Calculated properties

rev-vdW-DF2//r²SCAN+rVV10 run on H:Si(100)-2×1 with both atoms of every dimer singly terminated, reaction Si-H* + Ta(NtBu)(NEt2)3 → Si-Ta(NtBu)(NEt2)2* + HNEt2 (ligand exchange on a hydrogen-ended surface), 1.18 nm² surface cell (remark: not checked against measurements) finished: overall barrier (largest rise from any state to a later one, desorption included) = 0.90 eV
optB88-vdW//rev-vdW-DF2 run on Ru(CH2CHCHCH2)(CO)3 on the (0001) surface of ruthenium precovered with 7.5 CO species per nm², 1.59 nm² surface supercell (remark: the same calculation in rev-vdW-DF2 missed its lab check on clean surfaces; a ligand is bound by another atom than usual; it binds differently on the clean surface) finished: change in adsorption energy from the clean surface (positive if weaker) = 1.17 eV
r²SCAN+rVV10 run on tetragonal (P42/nmc) ZrO2 co-doped with La on 6.25% and Sc on 6.25% of the cation sites, with compensating vacancies on 3.12% of the O sites, stress-free, Zr28La2Sc2O62 SQS supercell, one configuration (remark: the tetragonal cell is distorted, and is tetragonal only on average; the cell is held, and may deform if free) finished: mean Born effective charge of La = 4.28 e, mean Born effective charge of Zr = 5.38 e, mean Born effective charge of Sc = 3.94 e, mean Born effective charge of O = -2.70 e
rev-vdW-DF2 on r²SCAN+rVV10 geometries run on glassy AlN, reaction Al-N + CH3OH → Al-OCH3 + H-N of one molecule with one Al-N bond, at one 1.9 Å bond picked for a low transition state, with the attacked Al bonded to 4 N, and the leaving N to 5 Al at angles of 85°, 96°, 104° and 133° to the bond (remark: not checked against measurements; a learned potential made the glass; other bonds change too; the search is unsure in glasses with a metal) finished: energy of the molecule beside the bond before it reacts (relative to the free gas and the empty glass) = 2.77 eV
ωB97X-D3(BJ) run on vapor-phase conversion of NbI5 to Nb(N(CH3)2)I4 by protonolysis with HN(CH3)2 (byproduct HI) finished: Nb-N distance (new bond in the first product) = 1.88 Å, Nb-N Mayer bond order (new bond in the first product) = 1.33, Hirshfeld charge on the Nb in the first product = 0.56 e, H-I distance (new bond in the second product) = 1.61 Å, H-I Mayer bond order (new bond in the second product) = 0.99
rev-vdW-DF2 run on Ni2Si(100) (δ phase, Ni termination) with Pd on one top-plane Ni site, lattice constants ordered b < a < c (remark: this method missed its lab check on pure metals; the clean slab may be magnetic) finished: substitution energy (Pd taken from solid Pd, Ni returned to ferromagnetic solid Ni) = -0.39 eV
HISS run on chlorine substituting for oxygen in amorphous indium gallium zinc oxide (In:Ga:Zn = 1:3:6), oxygen position formerly bound to one gallium (1.82 Å) and two zinc atoms (1.87, 1.94 Å) (remark: a learned potential made the glass; not checked against measurements; one site in one model) finished: Fermi level, counted upwards from the conduction band minimum, at which the ion takes two electrons and parts into a neutral O vacancy and a distant ion (charge +1) = -0.66 eV
r²SCAN on HSE06 geometries run on alpha-gallium mononitride, osmium at the gallium position, charge +3, spin 1, about C3v symmetry, nucleus: N with 1 Os at 1.88 Å and 3 Ga at 2.08 Å, 1.88 Å from the atom with the most spin finished: quadrupole coupling eQVzz/h of ¹⁴N = 1.23 MHz, net spin on the atom (in its Voronoi cell) = 0.172 electrons